We ran r2SCAN on Ga4ScZr in Immm and found that its minimum Ga–Ga interatomic distance is 2.44 Å, its Sc–Ga nearest-neighbor distance is 2.95 Å and its Zr–Ga nearest-neighbor distance is 2.95 Å.
We ran r²SCAN+U on Bi2CrO6Sc in P21/c and found that its energy above the convex hull is 34 meV per atom, its mass per unit volume is 8.22 g/cc and its ΔEf with SOC is -2.137 eV atom⁻¹.
When BaGa2H2 in P-3m1 is calculated with r2SCAN, the orbital-resolved DOS at EF for Ba 5d (eV⁻¹ per Ba atom) is 0.082, the orbital-resolved DOS at EF for Ga 4s (eV⁻¹ per Ga atom) is 0.001, the orbital-resolved DOS at EF for Ga 4p (eV⁻¹ per Ga atom) is 0.049 and the orbital-resolved DOS at EF for H 1s (eV⁻¹ per H atom) is 0.002.
We ran r2SCAN on AlO6PbTe in P-31c and found that its formation energy per atom is -1.71 eV atom⁻¹.